Task: estimate the LAK on r2SCAN geometries result for an In atom (with a share of the trapped electrons; neighbours O at 2.14, 2.18 and 2.23 Å; nearest metal Ga at 2.65 Å; 2.83 Å from the defect) at interstitial H (charge -1; as a hydroxyl; nearest metals Zn at 2.6 Å, Zn at 2.6 Å, Zn at 2.6 Å, Ga at 2.7 Å and Zn at 2.7 Å) in amorphous In-Ga-Zn-O (In:Ga:Zn = 1:3:6) (remark: such values missed their lab check, which had only other elements; a learned potential made the glass; metals trap two of the electrons, and in HSE06 such forms are almost never as stable as charge +1; includes a lasting rearrangement of the glass).
Answer: quadrupole coupling C_Q of ¹¹⁵In 303 MHz and field-gradient asymmetry η 0.81

Task: estimate the r2SCAN result for InGaZnO$_{4}$:Si (R3m) at a doping concentration of 4.9×10²⁰ cm⁻³ (4% of Ga replaced) (crystal with Ga and Zn in separate layers, periodic array of neutral dopants, at the undoped r2SCAN lattice, no spin-orbit coupling) (remark: not checked against measurements).
Answer: dopant scattering potential for electrons (rms matrix element times cell volume, between states 0.50 Å⁻¹ apart and 0.80 eV from the band edge) 24 eV Å³

Q: What does r2SCAN + Landauer transport give for Mg substituting for Al at the Σ3 (111)[1$\bar{1}$0] symmetric tilt grain boundary in CsCl-type NiAl (7.04 solute atoms per nm²) (remark: this method missed its lab check on pure metals' clean boundaries; may not be converged)?
A: The specific resistance added to the clean boundary's is 0.671 fΩ m², the specific resistance is 1.37 fΩ m², the mean electron reflection probability is 59.7 % and the Landauer conductance per area is 0.4354 ×10¹⁵ S/m².

Task: estimate the r2SCAN+rVV10//rev-vdW-DF2 result for Ni(iPr-dad) adsorbed on Ni/Si-terminated NiSi(010) (axes b < a < c) (iPr-dad: 1,4-diisopropyl-1,4-diazabutadiene) (remark: the same calculation in rev-vdW-DF2 missed its lab check; the surface itself rearranges).
Answer: formation energy (against Ni(s), CH4(g), NH3(g) and H2(g)) 5.48 eV